Calculated properties

Calculations on a C atom (in C9H17N2Zr; bonded to H, 2 C and Zr; one of 5 alike) of the adsorbed product of the step Si-H* + ZrCp(NMe2)3 → Si-Zr(C5H5)(NMe2)2* + HNMe2 on hydrogen-passivated Si(100)-2×1 surface with a single H on every dimer atom (adsorbate coverage of 0.85 per nm²) with HSE06 ΔSCF on r2SCAN+rVV10 geometries (remark: not checked against measurements; the product may have lower forms) yield a C 1s binding energy shift with respect to C bonded to H, 2 C and Zr in the free CpZr(NMe2)3 molecule of -0.15 eV.
Calculations on a C atom (bonded to 3 H and O; one of 4 alike) of intact adsorbed Ti(OMe)4 on Ir(111), with a quarter layer of O in fcc hollows (2×2) (coverage 0.98 per nm²) with RPBE ΔSCF on r2SCAN+rVV10 geometries (remark: not checked against measurements; a bond of the surface opens) yield a core-level C 1s binding-energy shift (relative to C bonded to 3 H and O in gaseous Ti(OMe)4, after adding the adsorbate-free surface's work function) of -1.06 eV.
Calculations on a C atom (bonded to 3 H and N; C-N 1.47 Å; one of 2 alike) of intact adsorbed Sn(NMe2)4 on bare GaAs(110) (coverage 0.74 per nm²) with PBEsol ΔSCF on r2SCAN+rVV10 geometries (remark: not checked against measurements; partly dissociated, with a bond stretched by over 18%) yield a C 1s CLS w.r.t. C coordinated to 3 H and 1 N in a free Sn(NMe2)4 molecule of -0.92 eV.
With PBEsol ΔSCF on r2SCAN+rVV10 geometries, we obtain for a C atom (in C5H7O2; bonded to H and 2 C) of reacted acetylacetone (enol) (split into C5H7O2 (on Ga) and H (on O)) on hydroxylated β-Ga2O3(010), with 5.8 terminal OH and 5.8 bridging OH per nm² (coverage 0.73 per nm²) (remark: not checked against measurements; other products may be lower) a C 1s XPS chemical shift vs. C bonded to H and 2 C in the free acetylacetone (Hacac) molecule of -0.76 eV.